Calculated properties

| Compound | Symmetry | Theory | Enthalpy of formation [eV atom⁻¹] |
|---|---|---|---|
| Hf2ZrNi4Si4 | Immm, orthorhombic | DFT-HSE06 | -0.93 |
| SrTaAsO6 | P312, trigonal | DFT-r2SCAN | -2.58 |